Computed values

At the DFT-PBEsol level, Pd₄Hg₃ (Immm) shows a transverse elastic wave velocity in the polycrystal of 1.535 km/s and an elastic Debye temperature θD of 202.6 K.
According to DFT-PBEsol, La₃CrAl₃Ge₂ (P6̄2m) has a transverse elastic wave velocity in the polycrystal of 3.022 km/s and an elastic Debye temperature θD of 355.9 K.